Calculated properties

According to SevenNet-l3i5 (machine-learned potential), the (1 0 0) CaRh2GaSi surface (space group I4mm) (film thickness 6.2 Å) has a specific surface energy of 1.3 J m-2. At the r²SCAN level, the (1 0 1) Pt5Al surface (space group P4/mmm) (film thickness 10.8 Å) shows a specific surface energy of 1.6 J m-2. According to PBEsol, the (0 0 1) ScMnGe surface (space group P4/nmm) (film thickness 6.7 Å) has a specific surface energy of 1.0 J m-2. According to PBEsol+D3, the (100) surface of Ga3NP2 (space group I-4m2) (5.5 Å film) (remark: doubtful: it includes the strain energy of another functional's geometry) has a specific surface energy of 1.2 J m-2. According to LDA, the (3 1 1) surface plane of Pd2Si (palladium silicide) (space group Fm-3m) (film thickness 11.9 Å) (remark: doubtful: it includes the strain energy of another functional's geometry) has a specific surface energy of 1.9 J m-2. According to HISS, the (1 0 0) SrIr2Ge2 surface (space group I4/mmm) (film thickness 6.3 Å) (remark: doubtful: it includes the strain energy of another functional's geometry) has a specific surface energy of 1.6 J m-2. At the HSE06 level, the (11-20) CaAuAs surface (space group P63mc) (film thickness 11.0 Å) (remark: doubtful: it includes the strain energy of another functional's geometry) shows a specific surface energy of 0.6 J m-2. At the PET-OMAD-S (machine-learned potential) level, the (0 0 1) Mg6Pt5Ag surface (space group P2/m) (film thickness 13.7 Å) shows a specific surface energy of 1.2 J m-2.